Simulation summary

Q: What does r2SCAN ΔSCF on r2SCAN+rVV10 geometries give for a surface N atom (bonded to Si, and to Mo of the adsorbate; accepting an H bond from N; 0.1 Å below the adsorbate-free surface's top heavy atom) beside the adsorbed product of the step N-H* + MoF6 → N-MoF5* + HF on β-Si3N4(0001) surface with 6.0 NH2 and 6.0 NH groups per nm² (0.67 nm⁻² coverage) (remark: its lab check passed, but had no case like this; the product may have lower forms; less sure, as electrons probably drifted into a level that the hole pulls down)?
A: The core-level N 1s binding energy (from the vacuum level of the adsorbate-free surface, calibrated to one measured line) is 400.54 eV, the core-level N 1s binding-energy shift (relative to the substrate's own line) is 0.12 eV and the final-state (screening) part of the N 1s shift (relative to the substrate's own line) is -0.34 eV.

Task: estimate the HSE06 ΔSCF on r2SCAN+rVV10 geometries result for an N atom (bonded to 3 C; one of 2 alike) of intact adsorbed 1,3-dimethylimidazol-2-ylidene on amorphous SiO2 with 4.1 OH per nm² (coverage 0.69 per nm²) (remark: its lab check passed, but had no case like this; one small patch, and a learned potential made the glass; the surface is metastable, as it has a lower form; at best metastable, as a reacted form is lower).
Answer: core-level N 1s binding energy (from the vacuum level of the adsorbate-free surface, calibrated to one measured line) 407.28 eV

Q: What does r2SCAN ΔSCF on r2SCAN+rVV10 geometries give for an N atom (in C6H16HfN2; bonded to 2 C and Hf) of the adsorbed product of the step O-H* + O-Hf(NEtMe)3* → (O)2Hf(NEtMe)2* + HNEtMe (earlier: Hf(NEtMe)4 binds at O-H and loses NEtMe as HNEtMe) on hydroxylated m-HfO2(001) at a bridging OH coverage of 7.6 nm⁻² (0.95 nm⁻² coverage) (remark: its lab check passed, but had no case like this; the product may have lower forms)?
A: The core-level N 1s binding energy (from the vacuum level of the adsorbate-free surface, calibrated to one measured line) is 402.65 eV.